compound & space group & case & method & result \\
\hline
Pb$_2$Sn$_8$Se$_5$Te$_5$ & No. 8 & under biaxial strain of -2.4% in the (001) plane, other dimensions fixed & LDA & elastic strain energy 12.17 meV per atom; average in-plane stress (σ$_{xx}$ + σ$_{yy}$)/2 (tensile > 0) -3.057 GPa \\
ordered Cs$_{0.5}$K$_{0.5}$Cl & No. 166 & ε$_{biax}$ = +1% in the (0001) plane & PBEsol & elastic strain energy 0.344 meV per atom; average in-plane stress (σ$_{xx}$ + σ$_{yy}$)/2 (tensile > 0) 0.200 GPa \\
BaSrHf₂O₆ & P4/mmm & biaxially strained by +1.6% in the (110) plane, cell otherwise fixed & PET-OMAD-S (machine-learned potential) & elastic strain energy 8.430 meV per atom; average in-plane stress (σ$_{xx}$ + σ$_{yy}$)/2 (tensile > 0) 5.793 GPa \\
rock-salt InN & No. 225 & +1.6% strain along the [001] axis, no transverse cell relaxation & PBEsol & elastic strain energy 2.945 meV per atom; uniaxial stress σ (positive in tension) 4.333 GPa \\
tungsten molybdenum nitride (WMo$_2$N$_3$) & No. 36 & ε$_{biax}$ = -0.75% in the (001) plane & PET-OMAD-S (machine-learned potential) & elastic strain energy 2.100 meV per atom; average in-plane stress (σ$_{xx}$ + σ$_{yy}$)/2 (tensile > 0) -4.629 GPa \\
Cu2InGaSe4 & I-42m & +2.25% uniaxial strain along [001], other dimensions held & PBE & elastic strain energy 2.626 meV per atom; uniaxial stress σ (positive in tension) 1.666 GPa \\
cobalt nickel silicide (Co$_3$NiSi$_8$) & No. 65 & +3% [100] uniaxial strain & GFN1-xTB (tight binding) & elastic strain energy 4.561 meV per atom; uniaxial stress σ (positive in tension) 3.542 GPa \\
C & No. 227 & -3% strain along the [001] axis, no transverse cell relaxation & LCBOP (force field) & elastic strain energy 17.57 meV per atom; uniaxial stress σ (positive in tension) -33.45 GPa \\
alpha-GeSe & Pnma & -1.5% uniaxial strain along [001] & r²SCAN+rVV10 & elastic strain energy 0.505 meV per atom; uniaxial stress σ (positive in tension) -0.354 GPa \\
epsilon-Cu$_3$Sn & No. 59 & under biaxial strain of +3.6% in the (001) plane, other dimensions fixed & SevenNet-l3i5 (machine-learned potential) & elastic strain energy 25.45 meV per atom; average in-plane stress (σ$_{xx}$ + σ$_{yy}$)/2 (tensile > 0) 7.138 GPa \\
potassium tantalum niobium oxide (K$_2$TaNbO$_6$) & No. 123 & -1.2% [001] uniaxial strain & PBE & elastic strain energy 2.294 meV per atom; uniaxial stress σ (positive in tension) -4.766 GPa \\
In$_6$Se$_5$S & - & 2D sheet, -2% uniaxial strain along the shortest lattice vector & r²SCAN+D3(BJ) & elastic strain energy 2.463 meV per atom; 2D uniaxial stress σ (positive in tension) -1.166 N/m \\
hafnium nitride (HfN) & No. 194 & +2.4% [0001] uniaxial strain & PET-OMAD-S (machine-learned potential) & elastic strain energy 7.511 meV per atom; uniaxial stress σ (positive in tension) 8.495 GPa \\
Ag-In-Sn compound AgIn$_2$Sn$_2$ & No. 139 & +1% [110] uniaxial strain & PET-OMAD-S (machine-learned potential) & elastic strain energy 0.154 meV per atom; uniaxial stress σ (positive in tension) 0.200 GPa \\
magnesium zinc tin oxide (MgZnSn$_2$O$_6$) & No. 146 & ε$_{biax}$ = +2% in the (0001) plane & PBEsol & elastic strain energy 9.263 meV per atom; average in-plane stress (σ$_{xx}$ + σ$_{yy}$)/2 (tensile > 0) 6.727 GPa \\
ordered W$_{0.5}$Mo$_{0.5}$O$_3$ & No. 35 & +1.5% [010] uniaxial strain & SevenNet-l3i5 (machine-learned potential) & elastic strain energy 1.190 meV per atom; uniaxial stress σ (positive in tension) 1.745 GPa \\